Calculated properties

r2SCAN meta-GGA run on 2H-molybdenum disulfide in P63/mmc, no. 194, N-Nb pair (N_S–Nb_Mo), 2H polytype, at the measured lattice, charge -1, Cs symmetry, atom: the defect's N, with 2 Mo and 1 Nb as neighbours finished: Einstein frequency along the stiffest axis (all other atoms fixed) = 569 cm⁻¹, Einstein wavenumber along the intermediate principal axis (all other atoms fixed) = 557 cm⁻¹, ν̃_E (softest axis, all other atoms fixed) = 521 cm⁻¹
r2SCAN meta-GGA run on zinc-blende InP in F-43m, O on P's site next to Si on In's site, charge +2, Cs symmetry, atom: the defect's Si, with 1 O and 3 P as neighbours (remark: the defect has a further local mode, which wasn't calculated) finished: Einstein frequency along the stiffest axis (all other atoms fixed) = 569 cm⁻¹, Einstein wavenumber along the intermediate principal axis (all other atoms fixed) = 354 cm⁻¹, ν̃_E (softest axis, all other atoms fixed) = 324 cm⁻¹
RPBE at r2SCAN's lattice run on β-silicon carbide, Si interstitial, 3C polytype, charge +2, Td symmetry, atom: the defect's Si, with 4 C and 6 Si as neighbours (remark: the ground state's spin is unsure; another spin is lower in r2SCAN) finished: Einstein frequency along the stiffest axis (all other atoms fixed) = 525 cm⁻¹
PBEsol at r2SCAN's lattice run on hafnon (hafnium silicate), P-Ti pair (P_Si–Ti_Hf), charge -3, C1 symmetry, atom: the defect's P, with 3 O and 1 Si as neighbours finished: Einstein frequency along the stiffest axis (all other atoms fixed) = 636 cm⁻¹
r2SCAN meta-GGA run on orthorhombic hafnium oxide in Pca21, no. 29, N-Sc pair (N_O–Sc_Hf), charge 0, at a 3-fold site of O, C1 symmetry, atom: the defect's N, with 1 O, 3 Hf and 1 Sc as neighbours finished: Einstein frequency along the stiffest axis (all other atoms fixed) = 676 cm⁻¹, Einstein wavenumber along the intermediate principal axis (all other atoms fixed) = 568 cm⁻¹, ν̃_E (softest axis, all other atoms fixed) = 408 cm⁻¹
r2SCAN meta-GGA run on cubic BAs in F-43m, C on As's site next to a vacancy of B, charge 0, C3v symmetry, atom: the defect's C, with 3 B as neighbours (remark: a nearby empty level may soften the modes too much; another spin is lower in r2SCAN) finished: Einstein frequency along the stiffest axis (all other atoms fixed) = 730 cm⁻¹, Einstein wavenumber along the intermediate principal axis (all other atoms fixed) = 727 cm⁻¹, ν̃_E (softest axis, all other atoms fixed) = 535 cm⁻¹
PBEsol at r2SCAN's lattice run on wurtzite zinc oxide in P63mc, no. 186, Ag-Na pair (Ag_Zn–Na_Zn), charge 0, Cs symmetry, atom: the defect's Na, with 4 O as neighbours finished: Einstein frequency along the stiffest axis (all other atoms fixed) = 270 cm⁻¹
r2SCAN meta-GGA run on wurtzite aluminum nitride, O-O pair (O_N–O_N), charge 0, C1 symmetry, atom: the defect's O with the shorter distance to its nearest Al, with 3 Al as neighbours finished: Einstein frequency along the stiffest axis (all other atoms fixed) = 628 cm⁻¹, Einstein wavenumber along the intermediate principal axis (all other atoms fixed) = 608 cm⁻¹, ν̃_E (softest axis, all other atoms fixed) = 355 cm⁻¹
r2SCAN meta-GGA run on diamond-cubic germanium, P-Si pair (P_Ge–Si_Ge), at the measured lattice, charge +1, C3v symmetry, atom: the defect's P, with 1 Si and 3 Ge as neighbours finished: Einstein frequency along the stiffest axis (all other atoms fixed) = 313 cm⁻¹, Einstein wavenumber along the intermediate principal axis (all other atoms fixed) = 304 cm⁻¹, ν̃_E (softest axis, all other atoms fixed) = 304 cm⁻¹
r2SCAN meta-GGA run on monoclinic IGZO in P2/m, no. 10, Li dopant on a Zn site, Ga and Zn ordered in rows, charge -1, Cs symmetry, atom: the defect's Li, with 4 O as neighbours finished: Einstein frequency along the stiffest axis (all other atoms fixed) = 441 cm⁻¹, Einstein wavenumber along the intermediate principal axis (all other atoms fixed) = 428 cm⁻¹, ν̃_E (softest axis, all other atoms fixed) = 390 cm⁻¹
RPBE at r2SCAN's lattice run on c-boron nitride, C-O pair (C_B–O_N), charge +1, C3v symmetry, atom: the defect's C, with 3 N as neighbours finished: Einstein frequency along the stiffest axis (all other atoms fixed) = 1019 cm⁻¹
r2SCAN meta-GGA run on wurtzite beryllium oxide in P63mc, no. 186, F-H pair (F_O–H_i), charge -2, Cs symmetry, atom: the defect's F, with 3 Be as neighbours finished: Einstein frequency along the stiffest axis (all other atoms fixed) = 717 cm⁻¹, Einstein wavenumber along the intermediate principal axis (all other atoms fixed) = 328 cm⁻¹, ν̃_E (softest axis, all other atoms fixed) = 254 cm⁻¹
r2SCAN meta-GGA run on bixbyite yttrium oxide, Si-Zr pair (Si_Y–Zr_Y), charge -2, C1 symmetry, atom: the defect's Si, with 2 O as neighbours finished: Einstein frequency along the stiffest axis (all other atoms fixed) = 420 cm⁻¹, Einstein wavenumber along the intermediate principal axis (all other atoms fixed) = 370 cm⁻¹, ν̃_E (softest axis, all other atoms fixed) = 221 cm⁻¹
r2SCAN meta-GGA run on hexagonal gallium nitride, Na dopant on a Ga site, charge 0, Cs but nearly C3v symmetry, atom: the defect's Na, with 4 N as neighbours (remark: a nearby empty level may soften the modes too much) finished: Einstein frequency along the stiffest axis (all other atoms fixed) = 304 cm⁻¹, Einstein wavenumber along the intermediate principal axis (all other atoms fixed) = 284 cm⁻¹, ν̃_E (softest axis, all other atoms fixed) = 280 cm⁻¹
r2SCAN meta-GGA run on monoclinic zirconia, Si-O pair (Si_Zr–O_i), charge +1, at a 3-fold site of O, C1 symmetry, atom: the defect's O, with 1 O, 1 Si and 1 Zr as neighbours finished: Einstein frequency along the stiffest axis (all other atoms fixed) = 781 cm⁻¹, Einstein wavenumber along the intermediate principal axis (all other atoms fixed) = 497 cm⁻¹, ν̃_E (softest axis, all other atoms fixed) = 268 cm⁻¹
r2SCAN meta-GGA run on diamond cubic silicon in Fd-3m, no. 227, Sn-C pair (Sn_Si–C_i), charge -1, Cs symmetry, atom: the defect's C, with 3 Si as neighbours (remark: the defect has a further local mode, which wasn't calculated) finished: Einstein frequency along the stiffest axis (all other atoms fixed) = 945 cm⁻¹, Einstein wavenumber along the intermediate principal axis (all other atoms fixed) = 756 cm⁻¹, ν̃_E (softest axis, all other atoms fixed) = 210 cm⁻¹